When rhombohedral scandium niobium phosphide (ScNbP2) [R-3m, #166] is calculated with r²SCAN+SOC, the formation energy is -1.25 eV per atom.